Computed values

Compound & Space group & System & Method & Remark & Result \\
\hline
MgO & Fm-3m & Al on Mg's site, charge +1 & DFT-r2SCAN & - & Al–O distance to the 6 nearest O neighbors 1.97 Å; k_stretch(Al–O) for the 6 nearest O atoms 1.6 eV/Å² \\
rhombohedral GaInZnO4 & R3m & Al-for-Zn substitution, ordered model, q = +1 & DFT-PBEsol & its small supercell probably lowers the symmetry & Al–O distance to the 3 nearest O neighbors 1.83 Å; k_stretch(Al–O) for the 3 nearest O atoms 9.3 eV/Å²; Al–O distance (4th nearest O atom) 1.84 Å; k_stretch(Al–O) for the 4th nearest O 7.8 eV/Å²; Al–O distance (5th nearest O atom) 2.40 Å; k_stretch(Al–O) for the 5th nearest O -2.5 eV/Å² \\
monoclinic HfO2 & P2_1/c & Al-for-Hf substitution, q = -1 & DFT-r2SCAN & - & Al–O distance (7th nearest O atom) 2.77 Å; k_stretch(Al–O) for the 7th nearest O -1.8 eV/Å² \\